Q: What does r2SCAN give for an added W atom in molybdenum monocarbide (MoC) in P-6m2, hexagonal (kick-out configuration on an Mo site)?
A: The Bader charge on W is 1.50 e, the W magnetic moment is 0 Bohr magnetons, the trace of the relaxation volume tensor is 19.3 Å³ and the nearest W–C separation is 2.17 Å.

Task: estimate the HSE06-D3(BJ)//r2SCAN+rVV10 result for the reaction O-H* + O-Zr(NMe2)3* → (O)2Zr(NMe2)2* + HNMe2 (later ligand exchange; following O-H* + Zr(NMe2)4 → O-Zr(NMe2)3* + HNMe2; the grafted Zr is bonded to two O of the surface) on hydroxylated monoclinic HfO2(-111), with 2.3 terminal OH and 2.3 bridging OH per nm² (1.31 nm² cell) (remark: r2SCAN+rVV10 missed its lab check on barriers; other bonds change too; the path ends above the lowest product, and the step's own rise may be far lower).
Answer: effective energy barrier including the desorption step (largest climb from any state to any later state) 1.96 eV

Task: estimate the RPBE-D3(0) on r2SCAN+rVV10 geometries result for single C atom on free-standing 1L h-BN with a 5-7-7-5 Stone–Wales defect (landing site on approach from the upper side, the relaxed defect's two faces being inequivalent) (remark: bonds of the sheet break open; the atom heals the defect).
Answer: size of the largest atomic magnetic moment antiparallel to the main moment, integrated over its PAW sphere 0.11 Bohr magnetons and largest site-projected magnetic moment, absolute value within its PAW sphere 0.22 Bohr magnetons

Task: estimate the r2SCAN result for a P_S-C_S pair in molybdenite (molybdenum disulfide) in P63/mmc, hexagonal (2H polytype, at the measured lattice, charge -1, C3v symmetry, local vibrational mode: the 2nd highest of 2).
Answer: Δω_harm (¹²C→¹³C at defect C) -15.4 cm⁻¹

Task: estimate the r2SCAN+rVV10 result for the band of the skeletal bend at CH bonded to two C and Hf (mixed with the bend of CH bonded to two C and Hf; skeletal bend at Hf bonded to five C, N and two O; the higher in wavenumber of 2 such; 2 modes per cell) at the reacting site before the step O-Hf(C5H5)(NMe2)(OH)* + H2O → O-Hf(C5H5)(OH)2* + HNMe2 (earlier: HfCp(NMe2)3 binds at O-H and loses NMe2 as HNMe2, then H2O replaces the grafted group's NMe2 with OH, releasing HNMe2) on α-cristobalite SiO2(101) with 4.9 single silanols per nm² (1.6 nm² cell) (remark: not checked against measurements).
Answer: absolute IR intensity A per cell (E-field perpendicular to the surface) 0.0 km/mol

Task: estimate the HSE06 result for Ge on Zn's site in ZnTe in F-43m (in its lowest form at each charge) (remark: not checked against measurements).
Answer: ε(+2/+1) − E_VBM at ΔV/V = -1.5% (hydrostatic) 0.528 eV, ε(+2/+1) − E_VBM at ΔV/V = +1.5% (hydrostatic) 0.537 eV, (+2/+1) charge transition level above the VBM at -2% biaxial strain in the (001) plane 0.466 eV, (+2/+1) charge transition level above the VBM at +2% biaxial strain in the (001) plane 0.439 eV, Fermi level above EV at which the stable charge state changes between +2 and +1, at -1% strain under uniaxial stress along [110] 0.481 eV and Fermi level above EV at which the stable charge state changes between +2 and +1, at +1% strain under uniaxial stress along [110] 0.507 eV

Q: What does r2SCAN with HSE06 band edges give for Cl_i in ordered Ga0.875Al0.125As in F-43m, cubic (ordered phase of the alloy, optimal growth conditions for incorporation, Cl chemical potential -1.96 eV relative to its elemental reference) (remark: a lower state may be missing; not checked against measurements)?
A: The formation energy in the +1 charge state with the Fermi level at the valence band maximum is 2.94 eV, the formation energy in the -1 charge state with the Fermi level at the valence band maximum is 4.75 eV and the formation energy with the Fermi level at midgap is 3.68 eV.

Q: What does rev-vdW-DF2 give for the reaction Co(tmeda)Cl2* + Si(CH3)3* → Co(tmeda)Cl* + SiCl(CH3)3* on Co(0001) (tmeda: tetramethylethylenediamine) (remark: this method puts whole depositions too far uphill; a bond is so stretched that an adsorbate may be little more than its pieces; a pose with a barely broken bond is lower)?
A: The reaction energy E_rxn, non-interacting separate adsorbates is 0.73 eV.

Q: What does harmonic transition-state theory on RPBE//rev-vdW-DF2 give for the reaction HCOOH* → COOH* + H* on Rh(111) precovered with 1.9 (MeCp) per nm² (1.57 nm² cell)?
A: The log10 of the reverse reaction rate per site in s⁻¹ at unit coverages and 300 °C is 4.7.

Q: What does r2SCAN+rVV10 give for one H2 molecule in amorphous GeSe (at one cell's lowest site, centred 3.42 Å from the nearest atom of the undisturbed glass, closest contact H to Se 3.21 Å, at rest) (remark: a learned potential made the glass)?
A: The harmonic vibrational frequency of the guest's highest mode with the glass atoms frozen is 4320 cm⁻¹, the ω_harm of the guest (2nd highest mode, fixed host) is 240 cm⁻¹, the harmonic wavenumber ν̃ of the 3rd highest guest mode in a rigid glass matrix is 190 cm⁻¹ and the rigid-host harmonic frequency ω of guest mode 4 (in descending order of frequency) is 160 cm⁻¹.

Q: What does r2SCAN+rVV10 give for the reaction Si-O + HBr → Si-Br + H-O of one molecule with one Si-O bond in amorphous-phase Hf2Si2O5N2 (lowest among the bonds of this kind examined) (remark: barely checked against measurements; a learned potential made the glass; probably about 0.2 eV too low, to judge by coupled cluster on molecules; the search is unsure in glasses with a metal; the molecule may have easier ways to react; the attacked bond doesn't fully break)?
A: The saddle-point energy (isolated molecule + pristine glass taken as zero) is 0.82 eV.

Task: estimate the r2SCAN result for InAlP2 (space group P-4m2) in which Si replaces 6.25% of the In atoms (6.8×10²⁰ cm⁻³) (long-range-ordered alloy, periodic impurities in the neutral charge state, lattice vectors from r2SCAN before doping, defect point group -42m) (remark: not checked against measurements).
Answer: average first-shell distance around silicon 2.311 Å, Si off-centering distance 0.00 Å and mean nearest-neighbour distance at the substitution site in the pristine host 2.538 Å